Computed values

Formula  Case  Theory  Remark  Isotropic Al-27 hyperfine coupling of the atom with the most spin (charge state +1) [MHz]
an O vacancy near the interface of amorphous Al2O3 on ZnO(11-20)  2.1 Å into the amorphous Al2O3 from interface 1, at a site bonded to 3 Al  HSE06  one site in one model; a charge may be bound only by the small cell; this method missed its lab check  132.0